Calculated properties

SrMg₄Ag₂ intermetallic (P4₂/mnm), (0 0 1) slab, 9.1 Å thick layer by DFT-r2SCAN -> theoretical bandgap 0.0 eV
SrCaRuGa intermetallic (Pm) by DFT-HSE06 -> theoretical bandgap 0.0 eV